Computed values

| Crystal | Case | Theory | Remark | Harmonic frequency ω [cm-1] |
|---|---|---|---|---|
| α-cristobalite SiO2(101) with 4.9 single silanols per nm² | band of the bend of OH bonded to Hf and Si (the lower in wavenumber of 2 such; one mode per cell) at the reacting site before the step Hf-O-H* + ZnEt2 → Hf-O-ZnEt* + C2H6 (earlier: HfCl4 binds at O-H and loses Cl as HCl, then H2O replaces the grafted group's Cl with OH, releasing HCl (three times)), 1.6 nm² cell | PBEsol | such values missed their lab check in r2SCAN+rVV10; less sure, as it couples to atoms that were held | 546 |